Simulation summary

Al7BN8 [Cm, No. 8], ruthenium substituting for aluminum, an ordered alloy, on the 4b site with 4 N neighbours at a mean 1.90 Å by r²SCAN => nearest-neighbour Ru–N distance, charge state +3 1.80 Å, displacement of Ru from the lattice site in charge state +3 0.19 Å, nearest-neighbour Ru–N distance, charge state +2 1.80 Å, displacement of Ru from the lattice site in charge state +2 0.22 Å, nearest-neighbour Ru–N distance, charge state +1 1.92 Å, displacement of Ru from the lattice site in charge state +1 0.19 Å